Simulation summary

* NbAg3S2TeSe (Cm), +1% (001) biaxial strain: DFT-PBEsol (remark: without LO-TO splitting) highest Γ-point phonon frequency 388 1/cm
* AlPd2LaMg (I-4m2): DFT-PBEsol (remark: without LO-TO splitting) highest Γ-point phonon frequency 310 1/cm
* Y2La3Mg (P4/mmm), uniaxial [110] strain of +1.5%, laterally clamped: DFT-PBEsol (remark: without LO-TO splitting) highest Γ-point phonon frequency 194 1/cm
* InGa2Al3N6 (P3m1): DFT-PBEsol (remark: without LO-TO splitting) highest Γ-point phonon frequency 813 1/cm
* SnHgAs2 (I-42d): DFT-PBEsol (remark: without LO-TO splitting) highest Γ-point phonon frequency 220 1/cm
* Cu5Ge (R32), +2.4% (0001) biaxial strain: DFT-PBEsol (remark: without LO-TO splitting) highest Γ-point phonon frequency 249 1/cm
* AlInSe2 (C2/c): PET-OMAD-S (machine-learned potential) (remark: without LO-TO splitting) highest Γ-point phonon frequency 401 1/cm
* hexagonal trinickel nitride, +2.4% (10-10) biaxial strain: DFT-HSE06 (remark: without LO-TO splitting) highest Γ-point phonon frequency 639 1/cm
* KNa4H5 (R-3m): PET-OMAD-S (machine-learned potential) (remark: without LO-TO splitting) highest Γ-point phonon frequency 855 1/cm
* Ca3BaS4 (P4/mmm): DFT (LDA) (remark: without LO-TO splitting) highest Γ-point phonon frequency 297 1/cm
* AuBa2O2Br (R-3m): BEEF-vdW (remark: without LO-TO splitting) highest Γ-point phonon frequency 533 1/cm
* Zn3PbTe4 (R3m): DFT-HSE06 (remark: without LO-TO splitting) highest Γ-point phonon frequency 178 1/cm
* PbAgP (R3m): DFT-PBEsol (remark: without LO-TO splitting) highest Γ-point phonon frequency 374 1/cm
* MgRb2SiS4 (I-42m): DFT-HSE06 (remark: without LO-TO splitting) highest Γ-point phonon frequency 521 1/cm
* ruthenia (RuO2) (P42/mnm), +3% (110) biaxial strain: DFT (LDA) (remark: without LO-TO splitting) highest Γ-point phonon frequency 722 1/cm [experiment: unstrained RuO2 (rutile, P42/mnm): highest zone-centre phonon = 716 cm⁻¹ (single crystal, B2g, highest of Raman-active modes only, Raman scattering)]
* Zn4SSe2Te (Amm2): DFT-r2SCAN (remark: without LO-TO splitting) highest Γ-point phonon frequency 280 1/cm
* Ga7As6Sb (I-4m2): PET-MAD-S 1.6+D3(BJ) (machine-learned potential) (remark: without LO-TO splitting) highest Γ-point phonon frequency 281 1/cm
* BiLiO2 (C2/c): DFT-PBEsol (remark: without LO-TO splitting) highest Γ-point phonon frequency 554 1/cm
* SnCdK2S4 (I-42m), 1.5 GPa: DFT-r2SCAN (remark: without LO-TO splitting) highest Γ-point phonon frequency 361 1/cm
* ReV2 (P-3m1): DFT-PBEsol (remark: without LO-TO splitting) highest Γ-point phonon frequency 306 1/cm
* AlGa4As5 (I-4m2): GFN1-xTB (tight binding) (remark: without LO-TO splitting) highest Γ-point phonon frequency 337 1/cm
* Zn2TiSi (P4/mmm), +2% (001) biaxial strain: DFT-PBEsol (remark: without LO-TO splitting) highest Γ-point phonon frequency 311 1/cm
* Ti2CN4 (P-3m1): DFT-PBEsol (remark: without LO-TO splitting) highest Γ-point phonon frequency 2097 1/cm
* beta-CuPd: DFT-HSE06 (remark: without LO-TO splitting) highest Γ-point phonon frequency 208 1/cm
* PdPt5 (Cmmm): PET-MAD-S 1.6 (machine-learned potential) (remark: without LO-TO splitting) highest Γ-point phonon frequency 188 1/cm
* Bi3Sn2Zn2As (C2): DFT-PBEsol (remark: without LO-TO splitting) highest Γ-point phonon frequency 229 1/cm
* HfCu2BaS4 (I222), uniaxially strained by +2.4% along [100]: DFT-r2SCAN (remark: without LO-TO splitting) highest Γ-point phonon frequency 356 1/cm
* K2Sb2STe2Se (P1): DFT-PBEsol (remark: without LO-TO splitting) highest Γ-point phonon frequency 316 1/cm
* Sc2GeC (P63/mmc): MACE-MPA-0 (machine-learned potential) (remark: without LO-TO splitting) highest Γ-point phonon frequency 473 1/cm
* Cu3Mg2S4Te (R3m), uniaxially strained by +3% along [0001]: DFT-r2SCAN (remark: without LO-TO splitting) highest Γ-point phonon frequency 401 1/cm
* vanadium(II) sulfide (VS) (Pnma), +1% (001) biaxial strain: DFT-PBEsol (remark: without LO-TO splitting) highest Γ-point phonon frequency 407 1/cm
* LiPd7 (Fm-3m): DFT-r2SCAN (remark: without LO-TO splitting) highest Γ-point phonon frequency 322 1/cm